Computed values

We ran transition-state theory on optB88-vdW//r2SCAN+rVV10 on (2,4-dimethylpentadienyl)(ethylcyclopentadienyl)ruthenium adsorbed on bare W(110) (1.13 nm² cell, gas at 10 Pa) (remark: not checked against measurements; crowded by its periodic images; the adsorbed molecule has a nearly broken bond) and found that its log10 of the equilibrium fractional coverage by the intact molecule, ignoring reactions (250 °C) is 0.0.
When HfCl4 adsorbed on a full inhibitor layer of butanal (bound by butanal → C4H7O* + ½ H2; 3.8 per nm²), less one molecule per cell, on pristine Ru(0001) (1.57 nm² slab cell, gas phase at 10 Pa) is calculated with transition-state theory on r2SCAN+rVV10 (remark: not checked against measurements; the inhibitors move aside, over an unknown barrier; with estimated vibrations), the log10 of the equilibrium fractional coverage by the intact molecule, ignoring reactions (250 °C) is 0.0.